DFT results

MS0 run on YZrAs, (100) slab, roughly 8 angstroms thick, using the ordered phase's crystallographic axes finished: WF = 3.58 eV
HSE06 run on HfZr2C3, (10-10) slab, thickness ≈ 11 Å, indexed as {211} in the underlying cubic cell, B substituted for the outermost C finished: WF = 3.77 eV
HSE06 run on VSn2 (space group P6422), (0001) surface, 7.3 Å film (remark: doubtful) finished: WF = 4.21 eV
N12 run on Y2CuAs2, (11-20) film, about 8 Å thick (on the ordered crystal's own axes), with Li for the outermost Cu finished: WF = 2.80 eV
r2SCAN+SOC run on Ta3W4Mo (space group P4/mmm), (110) surface, 9.0 Å film finished: WF = 4.78 eV
rVV10 run on tetragonal Ni5SiSe2 (space group I4/mmm), atomically thin sheet, 3L finished: WF = 4.75 eV
r2SCAN+SOC run on cubic MgScPtAu (space group F-43m), (110) slab, 6.9 Å thick film finished: WF = 3.97 eV
r²SCAN run on Fr2BiF6, (10-11) film, about 8 Å thick (on the ordered crystal's own axes), with Br for the outermost F (remark: doubtful) finished: WF = 6.57 eV
HISS run on Sc4ZrRu5 (space group P4/mmm), (110) surface, 4.5 Å film finished: WF = 3.84 eV
LDA run on rhombohedral V3N2 (space group R-3c), (0001) slab, 4.7 Å thick film finished: WF = 5.44 eV
optB88-vdW run on IrIn3 (space group Cmcm), (001) surface, 8.7 Å film finished: WF = 4.12 eV
r²SCAN run on orthorhombic MnB4 (space group Pnnm), (010) slab, 16.0 Å thick film (remark: doubtful) finished: WF = 5.74 eV